Simulation summary

At the GGA-PBE level, Ga2AlAs2Bi (I-4m2, #119) (constrained to the Ga2AlAs2Sb lattice) shows a nearest-neighbor distance averaged over all atoms of 2.525 Å and a mean Bi-site bond distance (CN = 4) of 2.680 Å.
At the GGA-PBEsol level, LaBiO3 (R3c) (+2% uniaxial strain along [0001], other dimensions held) shows a nearest-neighbor distance averaged over all atoms of 2.290 Å, a min. La–1NN distance of 2.373 Å and a longest La bond length in the first coordination shell of 2.493 Å.
At the GGA-PBEsol level, MnFeCo3Ni3 (R-3m, #166) ((0001) plane strained biaxially by +1.5%, remaining dimensions unchanged) shows a nearest-neighbor distance averaged over all atoms of 2.491 Å, a min. Co–1NN distance of 2.491 Å and a longest Co bond length in the first coordination shell of 2.500 Å.
At the GGA-PBEsol level, zinc germanium dinitride (P3m1, #156) (constrained to the ZnSiN2 lattice) shows a nearest-neighbor distance averaged over all atoms of 1.826 Å and an average distance from the Ge site to its first coordination shell of 1.744 Å.
According to GGA-PBEsol, Sr2MgOsO6 (Fm-3m) (+6.75% shear strain between [110] and [001]) has a nearest-neighbor distance averaged over all atoms of 2.084 Å, a min. Mg–1NN distance of 2.016 Å and a longest Mg bond length in the first coordination shell of 2.018 Å.
According to r²SCAN, an ultrathin sheet of ordered InTe0.5Se0.5 (biaxial strain ε∥ = +0.75%) has a nearest-neighbor distance averaged over all atoms of 2.755 Å, a distance between the outermost atomic planes of 5.387 Å, a min. Se–1NN distance of 2.699 Å and a longest Se bond length in the first coordination shell of 2.699 Å.
According to GGA-PBEsol, ScBiIn2O6 (P-3m1, #164) (constrained to the YBiIn2O6 lattice) has a nearest-neighbor distance averaged over all atoms of 2.171 Å and a mean Sc-site bond distance (CN = 6) of 2.276 Å.
At the GGA-PBEsol level, 10H-SiC (P3m1) (+3.6% biaxial strain in the (0001) plane, other dimensions held) shows a nearest-neighbor distance averaged over all atoms of 1.906 Å, a min. C–1NN distance of 1.903 Å and a longest C bond length in the first coordination shell of 1.942 Å.
At the GGA-PBEsol level, NaCuSnN2 (P-4m2, #115) (constrained to the NaCuTiN2 lattice) shows a nearest-neighbor distance averaged over all atoms of 2.183 Å and a mean Sn-site bond distance (CN = 4) of 2.141 Å.
According to GGA-PBE, GeSiO4 (Cmmm) (+4.5% shear strain between [001] and [010]) has a nearest-neighbor distance averaged over all atoms of 1.808 Å, a min. O–1NN distance of 1.778 Å and a longest O bond length in the first coordination shell of 1.955 Å.
According to GGA-PBE, an ultrathin sheet of zirconium(IV) sulfide (biaxial strain ε∥ = +2%) has a nearest-neighbor distance averaged over all atoms of 2.587 Å, a distance between the outermost atomic planes of 2.827 Å, a min. Zr–1NN distance of 2.587 Å and a longest Zr bond length in the first coordination shell of 2.587 Å.
According to PBE+D3(BJ), V2S2SeTe (P3m1, #156) (constrained to the Mo2S2SeTe lattice) has a nearest-neighbor distance averaged over all atoms of 2.442 Å and a mean V-site bond distance (CN = 6) of 2.474 Å.
At the GGA-PBE level, α-MnS (Fm-3m) (remark: not the ground state; doubtful) shows a nearest-neighbor distance averaged over all atoms of 2.565 Å, a lattice constant a of 5.129 Å and a mean Mn-site bond distance (CN = 6) of 2.565 Å. Experiment gives it a = 5.223 Å (α, B1, above Néel temperature).
At the r²SCAN level, Hf2GeSiO8 (Cmm2, #35) (+3.6% shear deformation between [001] and [100]) shows a nearest-neighbor distance averaged over all atoms of 1.868 Å, a min. O–1NN distance of 1.771 Å and a longest O bond length in the first coordination shell of 2.091 Å.
At the r²SCAN level, titania (P3221, #154) (uniaxial strain ∥ [1-100]: +1.6%, transverse dimensions constant) shows a nearest-neighbor distance averaged over all atoms of 1.818 Å, a min. Ti–1NN distance of 1.816 Å and a longest Ti bond length in the first coordination shell of 1.820 Å.
According to LDA, a sheet of Sn4S5Se3 (+0.5% uniaxial strain in its plane, at right angles to a shortest lattice vector) has a nearest-neighbor distance averaged over all atoms of 2.585 Å, a distance between the outermost atomic planes of 3.055 Å, a min. Sn–1NN distance of 2.552 Å, a longest Sn bond length in the first coordination shell of 2.668 Å and an in-plane lateral strain of -0.121 %.
At the GGA-PBEsol level, C40 tantalum disilicide (P6422, #181) ((11-20) plane strained biaxially by -2.25%, remaining dimensions unchanged) shows a nearest-neighbor distance averaged over all atoms of 2.515 Å, a min. Si–1NN distance of 2.497 Å and a longest Si bond length in the first coordination shell of 3.292 Å.
According to GGA-PBE, Sr2PtPd3As4 (Cm, #8) ((001) plane strained biaxially by +2.4%, remaining dimensions unchanged) has a nearest-neighbor distance averaged over all atoms of 2.701 Å, a min. Pt–1NN distance of 2.521 Å and a longest Pt bond length in the first coordination shell of 2.646 Å.
At the GGA-PBE level, antiperovskite Mn3AlC (Pm-3m) (on the lattice of Mn3GaC) shows a nearest-neighbor distance averaged over all atoms of 2.062 Å and a mean Al-site bond distance (CN = 12) of 2.693 Å.
At the GGA-PBEsol level, silver aluminum disulfide (P3m1, #156) (uniaxial strain ∥ [1-100]: +2%, transverse dimensions constant) shows a nearest-neighbor distance averaged over all atoms of 2.405 Å, a min. Ag–1NN distance of 2.401 Å and a longest Ag bond length in the first coordination shell of 2.679 Å.
According to PBE+D3(BJ), Co5SbO12 (C2/m, #12) (+2.25% shear deformation between [010] and [001]) has a nearest-neighbor distance averaged over all atoms of 1.895 Å, a min. Sb–1NN distance of 2.013 Å and a longest Sb bond length in the first coordination shell of 2.015 Å.
According to GGA-PBEsol, GaTaC2 (P63mc, #186) (constrained to the GaVC2 lattice) has a nearest-neighbor distance averaged over all atoms of 1.956 Å and a mean Ta-site bond distance (CN = 4) of 1.994 Å.
According to GGA-PBE, a sheet of Ca2FeO3Cl (+1% biaxial strain in its plane) has a nearest-neighbor distance averaged over all atoms of 2.201 Å, a distance between the outermost atomic planes of 11.81 Å, a min. Fe–1NN distance of 1.921 Å and a longest Fe bond length in the first coordination shell of 1.946 Å.
According to GGA-PBEsol, an ultrathin sheet of ordered Zr0.5Ti0.5Se2 (biaxial strain ε∥ = +2%) has a nearest-neighbor distance averaged over all atoms of 2.587 Å, a distance between the outermost atomic planes of 3.130 Å, a min. Se–1NN distance of 2.568 Å and a longest Se bond length in the first coordination shell of 2.667 Å.